Calculated properties

Formula	Space group	Case	Method	Result
niobium hafnium sulfide NbHfS4	P-6m2	-	rVV10	min. optical phonon freq. at Γ (imag. as negative) 21.00 1/cm
BeMg3S3Se	R3m	-	PET-OMat-S (machine-learned potential)	single-crystal elastic constant C44 14.05 GPa; Voigt-Reuss-Hill Poisson ratio ν_VRH 0.355; polycrystalline longitudinal elastic wave velocity v_l 5.714 km/s; speed of sound (shear waves, polycrystal) 2.708 km/s; θ_D from the mean sound velocity 324.8 K
lanthanum silver silicide LaAgSi	I41md	(001) plane strained biaxially by +1.2%	PBEsol	min. optical phonon freq. at Γ (imag. as negative) 75.18 1/cm
magnesium lanthanum tantalum oxide Mg2LaTaO6	R-3	-	r2SCAN	ΔE_f -3.14 eV per atom
barium magnesium oxide BaMgO2	P4/nmm	under an applied pressure of 8 GPa	HSE06	unit cell dimension a 3.849 Å; unit cell dimension c 7.562 Å; density ρ 5.739 g/cm3; mean nearest-neighbor separation 2.133 Å; shortest Mg–neighbor distance in the first coordination shell 1.984 Å; distance from magnesium to the furthest atom in its first coordination sphere 2.018 Å
yttrium boride Y3B2	R-3m	fixed Y3C2 cell	HSE06+D3(BJ)	density of electronic states g(E) within roughly 0.2 eV on either side of the Fermi level 0.856 states/eV per atom
Ru-Ga compound RuGa2	Fddd	(001) plane strained biaxially by +2.25%	MACE-MPA-0 (machine-learned potential)	strain-induced change in total energy 10.49 meV atom⁻¹; direction-averaged in-plane stress σ_ip (positive for tension) 4.969 GPa
tungsten germanide WGe	P213	-	MS-B86bl	density of electronic states g(E) within roughly 0.2 eV on either side of the Fermi level 0.603 states/eV per atom